HSE gives Pd_Hf in monoclinic HfO2 (space group P21/c) (net spin 2 μB at charge +2 and 1 μB at charge +1) (remark: the host also self-traps holes; such barriers missed their lab check, and real ones can be far lower) a classical capture barrier from the configuration-coordinate curves (hole capture at charge +1) of 0.13 eV.
r²SCAN predicts that Mo_Ga in wurtzite GaN (net spin 0 μB at charge +3 and 1 μB at charge +2) (remark: from an extrapolated curve; such barriers missed their lab check, and real ones can be far lower) has a classical capture barrier from the configuration-coordinate curves (electron capture at charge +3) of 0.82 eV.
DD-r2SCAN gives Au on Si's site in diamond cubic Si (space group Fd-3m) (net spin 2 μB at charge +1 and 1 μB at charge 0) (remark: the spin is unsure; the carrier changes its orbital on the way; from an extrapolated curve; such barriers missed their lab check, and real ones can be far lower) a classical capture barrier from the configuration-coordinate curves (hole capture at charge 0) of 0.04 eV.
HSE gives Mo_i in 4H-SiC (net spin 1 μB at charge +1 and 0 μB at charge 0) (remark: such barriers missed their lab check, and real ones can be far lower) a classical capture barrier from the configuration-coordinate curves (electron capture at charge +1) of 0.81 eV, a Marcus capture barrier (electron capture at charge +1) of 0.49 eV and a Marcus capture barrier (hole capture at charge 0) of 1.52 eV.
DD-r2SCAN gives Nb_Si in alpha-quartz SiO2 (net spin 1 μB at charge 0 and 2 μB at charge -1) (remark: such barriers missed their lab check, and real ones can be far lower) a classical capture barrier from the configuration-coordinate curves (electron capture at charge 0) of 0.21 eV and a Marcus capture barrier (electron capture at charge 0) of 0.17 eV.
HSE predicts that S_O in ZnGaInO4 (space group P2/m) (with its cations ordered, on the O site with 2 Ga + 2 Zn neighbours at a mean 2.03 Å, net spin 0 μB at charge +2 and 1 μB at charge +1, in a metastable form at charge +2) (remark: one charge is never the lowest (negative U); a lower electronic state was found; one vibration describes it poorly; from an extrapolated curve; such barriers missed their lab check, and real ones can be far lower) has a classical capture barrier from the configuration-coordinate curves (electron capture at charge +2) of 0.18 eV, a Marcus capture barrier (electron capture at charge +2) of 0.02 eV and a Marcus capture barrier (hole capture at charge +1) of 0.22 eV.
HSE gives Si on N's site next to a vacancy of N in beta-Si3N4 (space group P63/m) (on the N site with 3 Si neighbours at a mean 1.74 Å and the N site with 3 Si neighbours at a mean 1.74 Å, net spin 1 μB at charge -1 and 0 μB at charge -2) (remark: one charge is never the lowest (negative U); such barriers missed their lab check, and real ones can be far lower) a classical capture barrier from the configuration-coordinate curves (electron capture at charge -1) of 0.95 eV and a Marcus capture barrier (electron capture at charge -1) of 0.65 eV.